Simulation summary

[PW91] orthorhombic O5Ta2 [Cmmm], uniaxial [100] strain of -3% (remark: doubtful): orientationally averaged effective hole mass (harmonic average) = 2.281 mₑ
[mBJ] rhombohedral ordered Sn0.75Si0.25O2 [R-3], biaxial ε∥ = +2.4%, (0001) plane (remark: doubtful): orientationally averaged effective hole mass (harmonic average) = 2.232 mₑ
[PBEsol] InGa3O6 [Cm], +2% biaxial strain in the (010) plane, other dimensions held: orientationally averaged effective hole mass (harmonic average) = 3.944 mₑ, E_strained − E_unstrained = 9.179 meV per atom, average of the two in-plane principal stresses (tension taken as positive) = 6.560 GPa
[PBE] K2TlScBr6 [Fm-3m], at 4 GPa: orientationally averaged effective hole mass (harmonic average) = 0.441 mₑ